crystal  symmetry  functional  volume [Å³ per atom]
CuTiNS  R$\bar{3}$m, #166  PET-OMat-S (machine-learned potential)  13.0